Calculated properties

| Compound | Space group | Case | Method | Remark | Result |
|---|---|---|---|---|---|
| YAG (Y₃Al₅O₁₂) | Ia-3d, #230 | Be_{Al}, Wyckoff position 24d, coordinated by 4 O at an average distance of 1.77 Å | DFT-r2SCAN | this charge state isn't settled | Bader charge of the Be atom in charge state +2 1.75 e; Bader charge of the Be atom in charge state -1 1.76 e |
| gaseous Hf(HCOO)I3 | - | - | ωB97X-D3(BJ) | - | molecular dipole moment 2.91 D |
| gaseous SnMe2(NMe2) | - | name: (dimethylamido)dimethyltin | binary-encounter-Bethe (BEB) theory on G0W0 levels//ωB97X-D3(BJ) | not checked against measurements | energy of the electron-impact ionisation cross-section maximum 66 eV |
| In-Ga-Zn oxide (amorphous, 1:4:1 metal atomic ratio) | - | O atom (bonded to 2 Ga and 1 Zn; 2.94 Å from the defect) at an O vacancy holding one H (charge -1; as H on metal; the missing O was bonded to 1 In, 2 Ga and 1 Zn; nearest metals Zn at 2.1 Å, In at 2.2 Å, Ga at 2.2 Å, Ga at 2.8 Å and Zn at 3.1 Å) | DFT-r2SCAN | such values missed their lab check; a learned potential made the glass; it may ionize in a larger cell; metals trap two of the electrons, and in HSE06 such forms are almost never as stable as charge +1 | ¹⁷O C_Q 4.83 MHz; electric-field-gradient (EFG) asymmetry η 0.47 |
| dissociation of adsorbed SiH₂I₂ into adsorbed SiHI₂ and H on the Cl-covered, Si-terminated Mo₃Si(110) surface (8.9 Cl nm⁻²) | - | cell cross-section 1.35 nm^2 | harmonic transition-state theory on RPBE//rev-vdW-DF2 | it may split as it lands; the barrier may be too high, as the path starts above the reactants' lowest state; the surface itself rearranges; the layer rearranges into a higher form than its reference, and a lower one may exist; the reactant is unbound in this method, so this means little | log₁₀ of the forward rate constant k_f (s⁻¹) at 200 °C -28.9; log₁₀ of the forward rate constant k_f (s⁻¹) at 300 °C -21.8; log₁₀ of the forward rate constant k_f (s⁻¹) at 400 °C -16.8 |
| amorphous In-Ga oxide (In:Ga = 1:2) | - | Ga atom (neighbours O at 1.81, 1.85 and 1.87 Å; H at 1.59 Å; nearest metal In at 3.35 Å; 1.59 Å from the defect) at an O vacancy holding one H (charge -1; as H on metal; the missing O was bonded to 3 Ga; nearest metals Ga at 1.6 Å, Ga at 2.1 Å, Ga at 2.9 Å, In at 3.1 Å and In at 3.4 Å) | HSE06 ΔSCF on r2SCAN geometries | not checked against measurements; a learned potential made the glass; metals trap two of the electrons, and in HSE06 such forms are almost never as stable as charge +1; includes a lasting rearrangement of the glass; without the cell's charged background, about 0.2 eV higher per unit of positive charge | Ga 2p chemical shift in binding energy, referenced to the average of all Ga sites in the defect-free film -0.17 eV |
| non-crystalline In-Zn oxide of metal composition In:Zn = 1:1 | - | Zn atom (bonded to 5 O; 3.00 Å from the defect) at interstitial H (charge +1; as a hydroxyl; nearest metals In at 2.4 Å, Zn at 2.4 Å, In at 2.7 Å, Zn at 2.7 Å and In at 2.7 Å) | DFT-r2SCAN | not checked against measurements; a learned potential made the glass; without the cell's charged background, about 0.2 eV higher per unit of positive charge; with the core hole its sign may differ | Zn 1s binding energy shift without final-state effects, relative to the Zn average in the defect-free film -0.19 eV; ΔE_B(Zn 1s, initial state) with respect to the same site in the defect-free cell 0.18 eV |
| gallium nitride (GaN) | - | V_{N}-Ca_{Ga} associate, charge +1, spin 1/2, about Cs symmetry, nucleus: Ga with 4 N at 1.92 to 1.99 Å, 5.31 Å from the atom with the most spin, mean of 2 alike | DFT-HSE06 | - | e²qQ/h for ⁶⁹Ga 17.7 MHz; EFG asymmetry (V_xx − V_yy)/V_zz 0.55; net unpaired spin inside the atomic Voronoi polyhedron 0.004 electrons; N_s↑ − N_s↓ in the atom's PAW sphere 0.001 electrons; local p-channel spin population (PAW-sphere projection) 0.002 electrons; d-orbital spin population in the atom's PAW sphere 0.001 electrons |
| bare (110)-oriented RuAl surface | - | ordered monolayer of the alcohol C10H5F17O (R-OH → RO* + ½ H2, R = 1H,1H,2H,2H-perfluorodecyl), molecules packed at 2.28 per nm², 2 to a cell | r2SCAN+rVV10 on rev-vdW-DF2 geometries | this kind of calculation missed its lab check; r2SCAN+rVV10's magnetism here may be an artefact; such changes were mostly too negative | change in work function after coating (Δφ) -0.83 eV |
| aluminum nitride (AlN) | - | Mg_{Al}-B_{Al} associate, charge 0, spin 1/2, about Cs symmetry, nucleus: Al with 4 N at 1.87 to 1.90 Å, 1.9 Å from the atom with the most spin | PBEsol on HSE06 geometries | - | ²⁷Al quadrupolar coupling constant 4.20 MHz; net unpaired spin inside the atomic Voronoi polyhedron 0.004 electrons |
| [Zr(C₂H₃O₂)(OH)(H₂O)₅]²⁺ in aqueous solution | - | dodecahedral, singlet, ligand bound by 2 carboxyl O; ligand, in any protonation state: acetate | B3LYP-D4/C-PCM with no outer waters | - | internuclear distance between the most positively charged H and the O bonded to it 0.972 Å; zero-point energy (ZPE) 491.0 kJ/mol; coordination number of Zr 8 |
| HfO₂ on InGaZn₄O₇ (both amorphous) | - | O atom (bonded to 2 Zn at 1.92 to 2.12 Å and 1 In at 2.12 Å; 5.1 Å from the defect's centre; 2.5 Å into the amorphous InGaZn4O7 from the interface) at N on O's site with added H (charge 0; 6.8 Å into the amorphous InGaZn4O7 from the interface) in a stack | HSE06 ΔSCF | atoms' shifts narrowly missed their lab check; one small model of the interface | E_B(O 1s, with defect) − E_B(O 1s, same atom without defect) -0.01 eV |
| SiClCH₂CHCH₂* → SiCH₂CHCH₂* + Cl* on the Ni/Si-terminated NiSi(010) surface (lattice parameters b < a < c) | - | - | harmonic transition-state theory on rev-vdW-DF2 | this method missed its lab check on barriers | log₁₀ of the forward rate constant k_f (s⁻¹) at 200 °C 9.3; log₁₀ of the forward rate constant k_f (s⁻¹) at 300 °C 9.9; log₁₀ of the forward rate constant k_f (s⁻¹) at 400 °C 10.3; log10(k_rev/s⁻¹) at 300 °C, per site at unit coverages 10.4 |
| amorphous In-Ga-Zn oxide (In:Ga:Zn = 2:3:1) | - | Ga atom (bonded to 4 O at 1.82 to 1.87 Å), defect-free, quenched sample 4 | DFT-r2SCAN | such values missed their lab check; a learned potential made the glass | ⁷¹Ga quadrupole coupling C_Q (eQV_zz/h) 16.0 MHz; electric-field-gradient (EFG) asymmetry η 0.78 |
| 2H-WS₂ | - | Hᵢ, spin state with total moment 1 μB for defect charge 0 and 0 μB for defect charge -1 | DD-r2SCAN | - | acceptor ionization energy (0/-1) 1.16 eV; (0/-1) charge transition level below the CBM 0.35 eV |
| bare Al(111) | - | C atom (bonded to H and 2 O, and to Al of the surface) of intact adsorbed HCOOH, coverage 0.91 per nm² | r2SCAN ΔSCF on r2SCAN+rVV10 geometries | not checked against measurements | E_B(C 1s) + φ(adsorbate-free surface) − E_B(C 1s of gaseous HCOOH, site bonded to H and 2 O) -5.22 eV; initial-state part of the C 1s shift (relative to C bonded to H and 2 O in gaseous HCOOH, after adding the adsorbate-free surface's work function) -1.10 eV; final-state (screening) part of the C 1s shift (relative to C bonded to H and 2 O in gaseous HCOOH, after adding the adsorbate-free surface's work function) -4.12 eV |
| a 6-layer stack of MoS2 in AbA CaC BcB CaC AbA BcB stacking | - | sites lettered from the bottom, anions in capitals | HSE06 on r2SCAN+rVV10 geometries | not checked against measurements | CBM weight on layer 5 from the bottom 0.00 %; CBM weight on layer 6 from the bottom 0.00 % |
| hydroxylated (101) face of α-cristobalite SiO₂ with 4.9 OH nm⁻² present as single silanols | - | band of the skeletal bend at CH bonded to two C and Ru (mixed with the bend of CH bonded to two C and Ru; skeletal bend at Ru bonded to five C and two O; the higher in wavenumber of 2 such; one mode per cell) at the reacting site before the step O-Ru(C5H5)* + HCOOH → O-Ru(O2CH)* + CpH (earlier: RuCp2 binds at O-H and loses Cp as CpH), supercell cross-section 1.6 nm² | DFT-PBEsol | not checked against measurements; rough, from few k-points | total in-plane IR intensity per cell (both components added) 12 km/mol |
| non-crystalline In-Ga oxide of metal composition In:Ga = 1:1 | - | In atom (bonded to 5 O at 2.12 to 2.26 Å), pristine, quenched model 5 | HSE06 on r2SCAN geometries | such values missed their lab check, which had only other elements; a learned potential made the glass; the sign means little, as η is near 1 | indium-115 quadrupolar coupling C_Q -262 MHz |
| monoclinic ZrO₂ | P2₁/c, #14 | S_{O}, charge +3, spin 1/2, on the O site with 3 Zr at a mean 2.09 Å, about C1 symmetry, nucleus: O with 3 Zr at 2.06 to 2.17 Å, 2.54 Å from the atom with the most spin | DFT-HSE06 | this charge is never the stable one | ¹⁷O A-tensor eigenvalue of smallest magnitude -2.87 MHz; intermediate-magnitude principal value of the ¹⁷O hyperfine tensor -3.07 MHz; principal component of A(¹⁷O) with the largest absolute value -47.0 MHz; core spin-polarisation contribution to A_iso(¹⁷O) 12.3 MHz |
| In-Ga-Zn oxide (amorphous, 1:3:6 metal atomic ratio) | - | O atom (bonded to 2 In and 2 Zn; 2.66 Å from the defect) at an O vacancy holding two H (charge 0; as two H on metals; the missing O was bonded to 3 In and 1 Zn; nearest metals Zn at 2.3 Å, In at 2.3 Å, In at 2.4 Å, In at 2.5 Å and In at 3.0 Å) | LAK on r2SCAN geometries | such values missed their lab check; a learned potential made the glass | ¹⁷O C_Q 3.12 MHz |
| Pd monomer on Mo(211) | - | - | r2SCAN+rVV10 | the slab's magnetism may be an artefact | minimum adatom–Mo distance at the TS of the lowest-barrier hop 2.60 Å; elevation above the unadsorbed surface's outermost atom at the activated state of the easiest hop 1.38 Å; net Bader charge at the saddle point of the lowest-energy hopping path -0.57 e; abs(m_s) of the adatom from Hirshfeld partitioning, saddle point of the lowest-barrier hop 0.01 μB |
| clean Ge(100)-p(2×2) with buckled dimers | - | N atom (in C2H6N; bonded to 2 C, and to Ge of the surface) of the adsorbed product of the step Sn(NMe2)4 → Sn(NMe2)3* + NMe2*, coverage = 0.78/nm2 | PBEsol ΔSCF on r2SCAN+rVV10 geometries | its lab check passed, but had no case like this; the product may have lower forms | BE(N 1s) relative to E_vac of the surface prior to adsorption (single-line experimental calibration) 402.76 eV |
| reaction in which Br₂ in water oxidizes the zinc–tellurium bond of the ZnTe model cluster Zn(OH)(H₂O)₂-TeH | - | stepwise oxidative pathway, 1 M etchant, 3 added explicit waters | r2SCAN-D4/SMD//B3LYP-D4 | this method missed its lab check; includes the metal's uptake of water; the metal may hold too few waters | ΔG of the reactant complex vs. separated reactants (25 °C) -3.2 kJ/mol; activation free energy from the separated reactants to the first transition state (Te–Br bond formation) at 25 °C 2.8 kJ/mol; Gibbs energy of the first intermediate relative to the separated reactants, with the bond whole and no new group other than water on the metal, 25 °C -109.1 kJ/mol; ΔG of INT2 relative to the separated reactants (bond intact, oxidant cleaved, no new non-water ligand on the metal, 25 °C) -133.9 kJ/mol; Gibbs energy of the third intermediate relative to the separated reactants (with the bond whole and no new group other than water on the metal after the oxidant has split, 25 °C) -185.5 kJ/mol |
| cleavage of the Ti–O bond by aqueous OH⁻ in the Ti(OH)₂F-OTi(OH)₃ cluster model of TiO₂ | - | hydrolysis reaction, 3 additional explicit waters, etchant concentration 1 mol/L | ωB97M-V/C-PCM//B3LYP-D4 | this method missed its lab check; the change with temperature is unreliable; the metal has fewer neighbors than in many solids, so may react far more easily than its film; the metal may hold too few waters; ωB97M-V's barriers on metals are below measured ones; forms with a further bridge, which can be much lower, were left out | log10 of the Eyring rate constant per bond (s⁻¹) at 80 °C and 1 M etchant 8.2 |
| orthorhombic molybdenum carbide (Mo₂C) | Pbcn, #60 | Ge_{Mo}, rich limits from the elemental reference phases or the onset of spontaneous vacancy formation, neglecting secondary compound phases | DFT-r2SCAN | not checked against measurements | Ge impurity formation energy in the Mo-rich limit, referenced to bulk Ge 2.97 eV; Ge impurity formation energy in the C-rich limit, referenced to bulk Ge 2.71 eV |
| HfZrO4 | P21 | Re on Zr's site, an ordered alloy | G0W0 from r2SCAN + r2SCAN relaxation energies | spin-orbit coupling matters here, and is left out; less sure for a partly filled d or f shell; a charge may not be stable; the host's gap may be too narrow; not converged with the cell's size; not checked against measurements | (-2/-3) charge transition level above the VBM 4.87 eV |
| transition state of the gas-phase ligand exchange Ti(N(CH3)2)2Cl2 + Si2H6 → TiH(N(CH3)2)2Cl + SiH3SiH2Cl | - | on the S = 0 spin surface | ωB97X-D3(BJ) | - | r_Ti–Cl (breaking bond) 2.48 Å; Mayer bond order of the scissile titanium–chlorine bond 0.54; r_Si–H (breaking bond) 1.65 Å; Mayer bond order of the scissile silicon–hydrogen bond 0.44; length of the developing titanium–hydrogen bond 1.81 Å; Mayer bond order of the forming Ti-H bond 0.43 |
| bare Cu(111) | - | Ni atom (bonded to 4 C, and to 3 Cu of the surface) of intact adsorbed Ni(CO)4, coverage 1.14 per nm² | PBEsol ΔSCF on r2SCAN+rVV10 geometries | its lab check passed, but had no case like this; its calibration, in a metal, may not carry over; less sure for a transition metal in a compound | Ni 2p3/2 BE (vs. E_F, one-point calibration to experiment) 854.25 eV |
| bare Pt(111) | - | ordered monolayer of the phosphonic acid C10H6F17O3P (R-PO(OH)2 → RPO3* + H2, R = 1H,1H,2H,2H-perfluorodecyl), 3 molecules per nm², 1 per cell | BEEF-vdW on rev-vdW-DF2 geometries | not checked against measurements | average reaction energy per adsorbate (uncoated surface and gas as reference, negative = favourable) -0.11 eV; substrate work function before coating 5.92 eV |
| amorphous In-Ga-Zn oxide (In:Ga:Zn = 3:1:2) | - | O atom (of a hydroxyl; neighbours Zn at 1.99 Å (which has 4 O), In at 2.16 Å (6 O), Ga at 2.30 Å (5 O); H at 0.973 Å; 0.97 Å from the defect) at interstitial H (charge +1; as a hydroxyl; nearest metals Zn at 2.5 Å, In at 2.7 Å, Ga at 2.8 Å, Ga at 3.0 Å and In at 3.1 Å), 1 eV broadening, energy scale calibrated to ZnO's measured peak | r2SCAN with a full core hole | such values missed their lab check; a learned potential made the glass; the structure isn't a minimum in HSE06 | onset energy of the oxygen K-edge NEXAFS spectrum at the 0.25 Mb level 533.88 eV; normalized first moment of the O K-edge XAS spectrum over 528–548 eV 539.20 eV; photon energy hν of the single maximum in the O K-edge photoabsorption cross-section 536.7 eV |
| CO₂/a-HfO₂ (6.7 F nm⁻²) | - | undissociated, 0.84 molecules/nm² | HSE06-D3//r2SCAN+rVV10 | not checked against measurements; one small patch, and a learned potential made the glass; the surface is metastable, as it has a lower form; a bond of the surface opens | adsorption energy (negative if bound) -0.56 eV |